{"compound": "one adsorbed Nb atom on an Cu(110) substrate", "method": "r2SCAN+rVV10", "remark": "this method missed its lab check on metal adatoms; the adatom is metastable, as it's lower once it enters or rearranges the surface; functionals disagree on its spin", "Eb of the adatom relative to the free atom (negative = bound) [eV]": -4.273}